Simulation summary

At the MS2 level, AsBiS6SnTl2 (P3) (remark: doubtful: it includes the strain energy of another functional's geometry) shows an energy of formation of -0.4 eV per atom.

According to DFT (PBEsol), Zn6S5Se (P-4m2) (+4.5% uniaxial strain along [110]) has a mean transverse strain of -1.621 %.